Computed values

## rhombohedral NiCdC$_2$O$_6$ (R$\bar{3}$)
SevenNet-0 (machine-learned potential) results
elastic stiffness c44: 29.99 GPa
Voigt-Reuss-Hill Poisson ratio ν$_{VRH}$: 0.342
polycrystalline longitudinal sound velocity: 5.679 km/s
shear sound speed (polycrystalline): 2.785 km/s
Debye temperature derived from elastic moduli: 424.3 K

## Li2SrPbAs2 (P-3m1)
SevenNet-l3i5 (machine-learned potential) results
elastic stiffness c44: 24.29 GPa
Voigt-Reuss-Hill Poisson ratio ν$_{VRH}$: 0.272
polycrystalline longitudinal sound velocity: 3.586 km/s
shear sound speed (polycrystalline): 2.009 km/s
Debye temperature derived from elastic moduli: 234.3 K

## cubic silver vanadium telluride Ag$_3$VTe$_4$ (P$\bar{4}$3m)
HISS results
elastic stiffness c44: 6.29 GPa
Voigt-Reuss-Hill Poisson ratio ν$_{VRH}$: 0.306
polycrystalline longitudinal sound velocity: 2.301 km/s
shear sound speed (polycrystalline): 1.217 km/s
Debye temperature derived from elastic moduli: 124.4 K

## tetragonal Ti$_4$PdAg$_3$ intermetallic (P4/mmm)
MACE-MPA-0 (machine-learned potential) results
elastic stiffness c44: 69.85 GPa
Voigt-Reuss-Hill Poisson ratio ν$_{VRH}$: 0.363
polycrystalline longitudinal sound velocity: 4.741 km/s
shear sound speed (polycrystalline): 2.198 km/s
Debye temperature derived from elastic moduli: 287.9 K

## tetragonal Sc$_3$Ir$_2$Ga intermetallic (P4/mmm)
hybrid DFT (HSE06) results
elastic stiffness c44: 99.03 GPa
Voigt-Reuss-Hill Poisson ratio ν$_{VRH}$: 0.274
polycrystalline longitudinal sound velocity: 4.944 km/s
shear sound speed (polycrystalline): 2.759 km/s
Debye temperature derived from elastic moduli: 354.4 K

## Hg4SSeTe2 (I-42m)
DFT-PBEsol results
elastic stiffness c44: 16.56 GPa
Voigt-Reuss-Hill Poisson ratio ν$_{VRH}$: 0.375
polycrystalline longitudinal sound velocity: 2.870 km/s
shear sound speed (polycrystalline): 1.284 km/s
Debye temperature derived from elastic moduli: 137.8 K

## trigonal Pb$_2$MgSSe$_2$ (P$\bar{3}$m1)
PET-OMAD-S (machine-learned potential) results
elastic stiffness c44: 40.47 GPa
Voigt-Reuss-Hill Poisson ratio ν$_{VRH}$: 0.265
polycrystalline longitudinal sound velocity: 3.656 km/s
shear sound speed (polycrystalline): 2.067 km/s
Debye temperature derived from elastic moduli: 234.8 K

## Y3Cd2Ag (P4/mmm)
PET-MAD-S 1.6 (machine-learned potential) results
elastic stiffness c44: 38.76 GPa
Voigt-Reuss-Hill Poisson ratio ν$_{VRH}$: 0.299
polycrystalline longitudinal sound velocity: 3.971 km/s
shear sound speed (polycrystalline): 2.127 km/s
Debye temperature derived from elastic moduli: 240.9 K

## rhombohedral PbSnNaKBr$_6$ (R3)
PET-OMat-S (machine-learned potential) results
elastic stiffness c44: 7.55 GPa
max. Γ phonon freq. (computed cell): 140.1 cm⁻¹
enthalpy of mixing ΔH$_{mix}$ from the R3 end members KNaPb$_2$Br$_6$ and KNaSn$_2$Br$_6$: 1.400 meV atom⁻¹
Voigt-Reuss-Hill Poisson ratio ν$_{VRH}$: 0.373
polycrystalline longitudinal sound velocity: 2.423 km/s
shear sound speed (polycrystalline): 1.089 km/s

## MgAs2O6 (P-31m)
PET-OMAD-S (machine-learned potential) results
elastic stiffness c44: 58.84 GPa
Voigt-Reuss-Hill Poisson ratio ν$_{VRH}$: 0.254
polycrystalline longitudinal sound velocity: 7.127 km/s
shear sound speed (polycrystalline): 4.093 km/s
Debye temperature derived from elastic moduli: 622.8 K

## cubic TiRhCo$_4$ intermetallic (F$\bar{4}$3m)
DFT-PBEsol results
elastic stiffness c44: 104.7 GPa
largest on-site spin moment: 1.547 Bohr magnetons
Voigt-Reuss-Hill Poisson ratio ν$_{VRH}$: 0.312
polycrystalline longitudinal sound velocity: 6.279 km/s
shear sound speed (polycrystalline): 3.282 km/s
Debye temperature derived from elastic moduli: 480.2 K

## tetragonal tungsten ruthenium silicide WRu$_2$Si (P4/mmm)
PET-MAD-S 1.6 (machine-learned potential) results
elastic stiffness c44: 125.0 GPa
Voigt-Reuss-Hill Poisson ratio ν$_{VRH}$: 0.296
polycrystalline longitudinal sound velocity: 5.701 km/s
shear sound speed (polycrystalline): 3.069 km/s
Debye temperature derived from elastic moduli: 429.0 K